CdZn2SeTe2 (I-4m2), (100) surface, 4.3 Å film; TASK; electron affinity χ 2.52 eV
dicobalt germanide (Pnma, No. 62); PET-OMat-S (machine-learned potential); cell volume per atom 11.6 Å3/atom
Ca3Mg4La(110) surface (P4/mmm, No. 123), film thickness 5.5 Å; DFT-PBEsol; vacuum work function 3.06 eV
Zr2Nb2Ta4Si3Ge (I4mm, No. 107); DFT (r2SCAN); D_calc 9.874 g/cc; average distance from each atom to its closest neighbor 2.705 Å; a-axis lattice constant 5.347 Å; cell length c 14.70 Å; average distance d_avg from Ge to the 9 nearest atoms 2.762 Å; average distance d_avg from Si to the 9 nearest atoms 2.735 Å
CoAg2Cu3 (P-3m1); PET-OMat-S (machine-learned potential); lowest optical phonon frequency at Γ (imaginary shown as negative) 43.75 cm-1
Os4Ga (I4/m, No. 87); DFT (LDA); electronic DOS in a window of about ±0.4 eV centered on the Fermi energy 0.960 states/eV per atom
CaH2PbO2Br2 (Cm), S substituting for O (3-fold site), 1 in 8; DFT (LDA) (remark: doubtful: it includes the strain energy of another functional's geometry); substitution energy 3.41 eV
Pd2AsSe(001) surface (P21/c, No. 14), film thickness 14.2 Å; DFT (r2SCAN); vacuum work function 5.06 eV
Nb3Ru5Co2Ag2 (Pm), neutral Nb-on-Co antisite (next to 1 Co, 4 Nb and 7 Ru), 24-atom cell, from the pure elements; DFT-PBEsol; E_form 0.90 eV
Zn3AsCl3 (Pm, No. 6); DFT (r2SCAN); a-axis lattice constant 6.548 Å; lattice parameter b 4.036 Å; cell length c 6.729 Å
La2Au4Ag3, thin film exposing the (001) face, about 7 Å thick, orientation given in the ordered crystal's axes, with copper in place of the outermost gold; hybrid DFT (HSE06); calculated electronic band gap 0.00 eV
In2PSb, thin film exposing the (110) face, thickness of about 9 Å, with substitution of the outermost P by As; HISS; VBM depth below vacuum 5.35 eV
Cs4SSe (R-3m), neutral S vacancy, 24-atom cell, from the pure elements; hybrid DFT (HSE06) (remark: doubtful: it includes the strain energy of another functional's geometry); E_form 3.92 eV
sodium niobate (Pmc21, No. 26), neutral vacant oxygen site (Va(O)) (site 1 of 4), 40-atom cell, chemical potentials of the pure elements; MACE-MPA-0 (machine-learned potential) (remark: doubtful: a label or description may not fit the structure that was computed); E_form 4.29 eV
Sc5SiS4 (I4/m, No. 87); MS1 (remark: doubtful: it includes the strain energy of another functional's geometry); formation energy from the elements -1.72 eV/atom
W2Mo3S9Se (Cm, No. 8), ultrathin sheet, 2L; r²SCAN+D3(BJ); average distance from each atom to its closest neighbor 2.408 Å; out-of-plane distance between the outermost atoms 9.554 Å; mean layer spacing 6.230 Å
CaSnO3 (Pnma), S substituting for O (next to 2 Ca and 2 Sn), 1 in 24; DFT (r2SCAN); substitution energy 3.84 eV
Cu3Au-type PtNi3, rhodium substitutional on platinum (Rh(Pt)), 1-in-8 replacement; DFT-PBEsol; electronic DOS in a window of about ±0.4 eV centered on the Fermi energy 1.514 states/eV per atom; spin polarization near EF -47.86 %; highest spin moment of any atom 0.772 μ_B
LiCaAs, thin film exposing the (001) face, thickness of about 8 Å, with substitution of the outermost Ca by Sr; hybrid DFT (HSE06); electron affinity χ 1.46 eV
ytterbium nickel borocarbide (I4/mmm, No. 139); DFT-PBEsol; formation energy from the elements -0.49 eV/atom
Hf7TaC6N2 (Cm), neutral Hf vacancy (site 7 of 7), 48-atom cell; DFT-PBEsol; electronic DOS in a window of about ±0.4 eV centered on the Fermi energy 0.192 states/eV per atom
AlB2-type YB2 (P6/mmm), Ga substituting for B, 1 in 16; vdW-DF3-opt1; electronic DOS in a window of about ±0.4 eV centered on the Fermi energy 0.345 states/eV per atom
Mg2La3Pt2AuIn(010) surface (Amm2, No. 38), film thickness 6.6 Å; HISS; electronic DOS in a window of about ±0.2 eV centered on the Fermi energy 0.600 states/eV per atom
BaMg3(110) surface (Fm-3m, No. 225), film thickness 11.0 Å; DFT (LDA); electronic DOS in a window of about ±0.2 eV centered on the Fermi energy 0.850 states/eV per atom
CaIn2As2O7 (R32, No. 155), sulfur substitutional on oxygen (S(O)) (2-fold site), 14.3% S doping; hybrid DFT (HSE06); a-axis lattice constant 5.405 Å; cell length c 27.68 Å; mean distance between the dopant and its 2 nearest neighbours 2.358 Å; atomic volume change ΔΩ/Ω0 9.705 %
Mo2SeTe3 (C2/m, No. 12), ultrathin sheet, 2L; DFT (r2SCAN); electron affinity χ 4.09 eV
LaZrNO2 (Pnma, No. 62), neutral oxygen interstitial (O(i)), 40-atom cell, chemical potentials of the pure elements; DFT (LDA) (remark: doubtful: it includes the strain energy of another functional's geometry); E_form -1.88 eV
Mg3Y4Ga (P4/mmm, No. 123), indium substitutional on magnesium (In(Mg)) (next to 6 Mg and 8 Y), 1-in-12 replacement; optB88-vdW (remark: doubtful: it includes the strain energy of another functional's geometry); substitution energy -1.10 eV
Mn4AlSnC2 (P-6m2, No. 187); hybrid DFT (HSE06) (remark: not the ground state); magnetization M 1.35 μB/atom
TiCrC (R3m); DFT-PBEsol; electronic DOS in a window of about ±0.4 eV centered on the Fermi energy 0.853 states/eV per atom
K2SrCd2O4 (C2/m, No. 12); DFT-PBEsol; cell volume per atom 18.4 Å3/atom
Cd3O2S(010) surface (Cc, No. 9), film thickness 11.3 Å; r²SCAN+rVV10; calculated smallest direct gap 0.948 eV